{"compound": "oxygen on Al_ML/Os/Ir(111)", "method": "PET-MAD (a learned potential)", "O adsorption energy at 1/4 ML [eV]": -5.42, "O adsorption energy from 1/4 to 1/2 ML [eV]": -5.43, "O adsorption energy from 1/2 to 1 ML [eV]": -6.07, "upright O vibration at 1/4 ML [cm⁻¹]": 486}
{"compound": "Li migration along the Si⁰-Si³⁺-O pathway at the Si(111)/SiO2 interface (model E, entry 33, Si-Si bond length 2.43 Å, Si-O-Si bond angle 131°)", "method": "PET-MAD (a learned potential)", "energy change in the hop [eV]": 4.12, "migration barrier [eV]": 4.22}
{"compound": "Sb in a void of the film (site 1, with 3 Ti, 4 Ge and 4 Si as neighbours) at a contact of amorphous Ti0.50(Si,Ge)0.50 on Si0.5Ge0.5, sample 21", "method": "PET-MAD (a learned potential, unrelaxed)", "segregation energy from the bulk [eV]": 0.613}
{"compound": "Σ3(112) GB of Mo with O_i at site 1 and S_Mo at the tight site (2× cell)", "method": "PET-MAD (a learned potential)", "segregation energy per defect [eV]": -1.17, "boundary energy [J/m²]": -0.955, "excess volume [Å]": 0.858}
{"compound": "Si hopping along O-Si⁴⁺-O at a Si(001)/SiO2 interface, model A (around 24: Si-O-Si 148° and 119°)", "method": "PET-MAD (a learned potential)", "formation energy relative to the atom in crystalline Si [eV]": 4.06, "energy change in the hop [eV]": -0.275}
{"compound": "Al(SH) insertion into H3Si-OH", "method": "OrbMol (a learned potential, on PBE0 structures)", "binding energy of the complex [kJ/mol]": 38.44, "insertion barrier [kJ/mol]": 39.08, "reaction energy [kJ/mol]": -134.86}
{"compound": "oxygen on a monolayer of Nb on Mo(110)", "method": "PET-MAD (a learned potential)", "O adsorption energy at 1/4 ML [eV]": -5.61, "O adsorption energy from 1/4 to 1/2 ML [eV]": -5.26, "O adsorption energy from 1/2 to 1 ML [eV]": -4.70, "upright O vibration at 1/4 ML [cm⁻¹]": 497}
{"compound": "S for Ge in plane 2 (site 3, with 1 Ge and 3 Si as neighbours) at a contact of amorphous Ti0.33(Si,Ge)0.67 on Si0.5Ge0.5, sample 1", "method": "r2SCAN (VASP, relaxed)", "segregation energy from the bulk [eV]": -0.811, "shift of the electron barrier [eV]": -0.716, "volume added by the dopant [Å³]": -3.83}
{"compound": "Mo Σ11(332) GB (configuration 2) with interstitial S at site 1", "method": "PET-MAD (a learned potential)", "segregation energy per defect [eV]": -3.08, "boundary energy [J/m²]": 1.41, "excess volume [Å]": 0.275}
{"compound": "oxygen adlayer formed by exposing Au(111) to 30 langmuirs of O2 at 400 K", "method": "kinetic Monte Carlo on PET-MAD (a learned potential)", "oxygen coverage [ML]": 0.001}
{"compound": "As hopping along Si⁰-Ge(for Si³⁺)-O at a Si(110)/SiO2 interface, model A (entry 1: Si-Si 2.33 Å, Si-O-Si 125°) with charge -1", "method": "PET-MAD (a learned potential)", "energy change in the hop [eV]": -0.704, "migration barrier [eV]": 0.28}
{"compound": "oxygen adlayer formed by exposing Ir(111) to 3 langmuirs of O2 at 350 K", "method": "PET-MAD (a learned potential)", "adsorption energy of the last O atoms [eV]": -2.13, "mean O adsorption energy [eV]": -2.56}
{"compound": "O/Ag/Au/Ag(111) at +10% strain", "method": "PET-MAD (a learned potential)", "O adsorption energy at 1/4 ML [eV]": -1.83, "O adsorption energy from 1/4 to 1/2 ML [eV]": -0.844, "O adsorption energy from 1/2 to 1 ML [eV]": 0.27, "upright O vibration at 1/4 ML [cm⁻¹]": 295}
{"compound": "CH3F exchanging with F2Si in an F-capped Si2O2 ring", "method": "r2SCAN-D4 (Psi4)", "barrier [eV]": 1.703, "reaction energy [eV]": -1.886}
{"compound": "(10-11) GB in Ru with C inserted in interstice 2", "method": "LDA (SIESTA, on a learned potential's structure, single-ζ)", "specific resistance [fΩ m²]": 0.6458}
{"compound": "S migration along Si²⁺–O–Si³⁺ at the Si(111)/SiO2 interface (model A, across site 12, Si–O–Si angle 135°)", "method": "PET-MAD (a learned potential)", "energy change in the hop [eV]": 0.208, "migration barrier [eV]": 0.865}